Calculated properties

We ran MACE-MPA-0 (machine-learned potential) on the (110) surface of ZrTi2N3 [I4/mmm] (8.7 Å film) and found that its surface energy is 1.26 J/m².
We ran PBEsol on H substituting for O (next to 6 Mg) in LiMg6MnO8 [P4/mmm] (1 in 16) and found that its lattice constant a is 4.216 Å, its lattice constant c is 8.433 Å, its mean distance from the doped site to its 6 nearest neighbours is 2.191 Å and its change in volume per atom is 1.429 %.
When Zn₇InS₈ [P3m1] (middle pair) is calculated with PBEsol, the interaction energy of the pair (negative for attraction) is -0.168 eV.
We ran LDA on a sheet of Pb2SnO3 [P21/m] (1 layer) and found that its formation energy is -1.29 eV per atom.
When ordered K₀.₅Na₀.₅AgSe [Cm] is calculated with PBE, the volume is 27.6 Å³ per atom.
When an ordered Cd₀.₅Hg₀.₅Se₀.₅Te₀.₅(11-20) slab [P3m1] (11.4 Å film) is calculated with PBEsol+D3(BJ) (remark: doubtful: it includes the strain energy of another functional's geometry), the surface energy is 0.44 J/m².
We ran AM05 on an ordered WGe₀.₅Si₁.₅(010) slab [Amm2] (9.1 Å film) (remark: doubtful: it includes the strain energy of another functional's geometry) and found that its surface energy is 2.36 J/m².
We ran PBE on ordered Zr₀.₂₅Ti₀.₇₅O₂ [P1] (remark: doubtful: the cells may differ in a second way, such as a distortion that only some of them made, so their differences needn't come from the stated change) and found that its lattice constant a is 3.883 Å and its mean distance to the nearest neighbour is 1.927 Å.
We ran PBE on a tetragonal lead tungstate(001) slab (12.2 Å film) and found that its surface energy is 0.23 J/m².
When Hf₂ZrTi₃N₆ [P2/m] is calculated with PBE, the formation energy is -1.71 eV per atom.
As measured, CdSe (P63mc) has an electron affinity of 4.95 eV (approximate value). When a (10-10) slab of cadmoselite (cadmium selenide) (11.2 Å film) is calculated with WC, the electron affinity is 4.45 eV.
We ran PBEsol on a B2 MgAu(110) slab [Pm-3m] (9.3 Å film) and found that its density of states within about 0.2 eV of the Fermi level is 0.343 states/eV per atom.
In experiments on bulk KI (rocksalt, Fm-3m), the band gap is 6.3 eV (80 K, direct, Γ15(3/2)-Γ1 interband threshold, optical absorption). We ran LAK on a rock-salt potassium iodide(001) slab (18.0 Å film) and found that its computed smallest direct gap is 4.393 eV.
We ran Stillinger-Weber (force field) on Zn4SeS3 [P-43m] and found that its highest zone-centre vibration of the computed cell is 452.6 cm⁻¹ and its energy of mixing from ZnS and ZnSe in the F-43m structure is 11.78 meV/atom.
When a Ti₂Co₃Al₃(11-20) slab [R3m] (6.9 Å film) is calculated with PBEsol, the work function is 3.91 eV.
Measurements on ZrO2 (phase not stated) find an electron affinity of 2.5 eV. We ran LDA on a tetragonal zirconia(100) slab (3.6 Å film) and found that its electron affinity is 2.99 eV.